MGGAC gives TiNbVBi [I4/mmm] ((100)-plane biaxial strain: +1%) a computed bandgap energy of 0.0 eV.

r²SCAN predicts that BaSWO6 [P3] has a formation energy of -2.2 eV per atom.

PET-MAD-S 1.6 (machine-learned potential) gives Zn3CdSSeTe2 [Cm] a wavenumber of the lowest-lying optical phonon at the Brillouin zone centre (negative if imaginary) of 58.05 cm-1.

PET-MAD-S 1.6 (machine-learned potential) gives LuTaS4 [C2/c] (uniaxially strained by +1.5% along [001], zero transverse strain) a wavenumber of the lowest-lying optical phonon at the Brillouin zone centre (negative if imaginary) of 67.72 cm-1.

HSE06 predicts that Mn2NiPt9 [P-3m1] (+2.4% biaxial (0001) strain at constant perpendicular cell length) (remark: doubtful) has a total energy per atom referenced to zero strain of 23.91 meV/atom and an average in-plane stress (σxx + σyy)/2 (tensile > 0) of 10.05 GPa.

PBEsol+DMFT gives TiCrNiAl [F-43m] (ε_[001] = -2.4%, uniaxial) a largest screened d-shell local moment in the paramagnetic phase of 2.226 μ_B and a maximum equal-time d-shell moment of 2.792 μ_B.

r²SCAN gives W2Ru3PtNi2 [Fmmm] an average nearest-neighbor distance around Pt (CN = 12) of 2.675 angstrom.

BEEF-vdW gives MgYNO [Pmc21] (remark: doubtful) a hole conductivity effective mass (directional harmonic mean) of 0.565 m0.

DD-r2SCANH predicts that Ca3CdO4 [Pmmm] (-1.5% biaxial (001) strain at constant perpendicular cell length) has a computed bandgap energy of 5.0 eV.

r²SCAN predicts that MgSc2Zr [P4/mmm] has a bulk resistivity at room temperature of 56 μΩ·cm.

HSE06 predicts that Hg2Zn2STe2Se [Pm] has a cell volume per atom of 28 Å3/atom.

GFN1-xTB (tight binding) predicts that In2GaAlN4 [P-42m] ((001)-plane biaxial strain: -3%) has a cell volume per atom of 14 Å3/atom.

TPSSh gives Al2AsBi [C222] (at the lattice parameters of Al2AsSb) a computed bandgap energy of 1.3 eV.

SevenNet-l3i5 (machine-learned potential) gives NiRu2 [P-3m1] a C44 of 75.03 GPa, a polycrystalline Poisson's ratio ν (Hill average) of 0.317, a polycrystalline P-wave velocity of 5.562 km/s, a polycrystalline transverse sound velocity of 2.880 km/s and an elastic Debye temperature θD of 403.9 K.

rMS-RPBEl gives Ti2Mo2SSe7 [P3m1] (remark: doubtful: it includes the strain energy of another functional's geometry) a formation energy of -0.8 eV per atom.

LDA predicts that Ge2SSe3 [Cm] (-3.6% biaxial strain in the (001) plane) has a computed bandgap energy of 0.7 eV.